Compound, Symmetry, Functional, Remark, K/G, Longitudinal speed of sound [km/s], vt [km/s], vm [km/s], Characteristic Debye temperature Θ [K], Minimum lattice contribution to the thermal conductivity [W/m·K]
Ti₂FeIr, P4/mmm, r2SCAN meta-GGA, "metallic, and in good metals electrons carry most of the heat", 2.12, 5.51, 2.96, 3.31, 406, 1.1
orthorhombic silicon(IV) sulfide, -, r2SCAN+rVV10, -, 2.12, 3.64, 1.96, 2.18, 224, 0.50
CaNb₂F₁₂, C2, r2SCAN+rVV10, -, 1.69, 3.01, 1.73, 1.92, 236, 0.61
Co3Ni, P-6m2, r2SCAN meta-GGA, "metallic, and in good metals electrons carry most of the heat", 2.06, 6.36, 3.45, 3.85, 521, 1.5
Y₄RhTeSe₂, P2/m, r2SCAN+rVV10, "metallic, and in good metals electrons carry most of the heat", 1.96, 4.40, 2.42, 2.70, 274, 0.60
qtz-C₈H₄F₆N₄Zn, -, r2SCAN+rVV10, -, 4.26, 3.46, 1.46, 1.66, 218, 0.70
ordered Cs₀.₇₅Na₀.₂₅Pb, Cmcm, r2SCAN meta-GGA, -, 1.96, 1.84, 1.01, 1.13, 94, 0.17
BaGa₃, P6₃/mmc, r2SCAN meta-GGA, "metallic, and in good metals electrons carry most of the heat", 2.70, 3.21, 1.60, 1.79, 180, 0.40
WFeSi, F4̄3m, r2SCAN meta-GGA, -, 1.84, 6.39, 3.58, 3.99, 493, 1.3
Sc₅Zn₂Sn, I4/mcm, r2SCAN meta-GGA, "metallic, and in good metals electrons carry most of the heat", 1.59, 5.46, 3.19, 3.54, 380, 0.86
V₂Mn₃CoSi₂, R3m, r2SCAN meta-GGA, -, 1.65, 8.24, 4.77, 5.30, 710, 2.0
Li₂SnSe₃, Cc, r2SCAN+rVV10, -, 2.42, 3.39, 1.75, 1.96, 199, 0.45
TiMnRh₆, P4/mmm, r2SCAN meta-GGA, "metallic, and in good metals electrons carry most of the heat", 1.87, 6.09, 3.40, 3.79, 469, 1.2
Y₆Se₃S₂, R3̄m, r2SCAN+rVV10, "metallic, and in good metals electrons carry most of the heat", 2.01, 5.07, 2.77, 3.09, 320, 0.71
KFe₂Se₃, Cmcm, r2SCAN meta-GGA, -, 1.96, 2.80, 1.54, 1.72, 173, 0.37
ordered Hf₀.₅Zr₀.₅O₂, P2₁/c, r2SCAN meta-GGA, -, 2.12, 7.02, 3.78, 4.22, 538, 1.5
CuInGa₂, Cmcm, r2SCAN meta-GGA, "metallic, and in good metals electrons carry most of the heat", 6.09, 3.44, 1.26, 1.43, 164, 0.49
CsSr₂Cl₅, Immm, r2SCAN+rVV10, -, 2.04, 3.63, 1.98, 2.20, 210, 0.43
Ca3Co4As4, I-43m, r2SCAN meta-GGA, "metallic, and in good metals electrons carry most of the heat", 1.76, 5.41, 3.07, 3.42, 393, 0.96
scheelite SrWO4, I41/a, r2SCAN meta-GGA, -, 2.07, 4.37, 2.37, 2.64, 322, 0.85
C₂₂H₂₄N₄O₄Zn, P1̄, r2SCAN+rVV10, -, 2.41, 3.78, 1.95, 2.19, 310, 0.97
Cu₂ZnGa, Fm3̄m, r2SCAN meta-GGA, "metallic, and in good metals electrons carry most of the heat", 3.33, 4.67, 2.16, 2.44, 311, 0.92
fergusonite lanthanum orthoniobate, C2/c, r2SCAN meta-GGA, -, 2.63, 5.15, 2.58, 2.90, 358, 0.99
LaY₇, Fm3̄m, r2SCAN meta-GGA, "metallic, and in good metals electrons carry most of the heat", 1.62, 3.73, 2.17, 2.41, 221, 0.43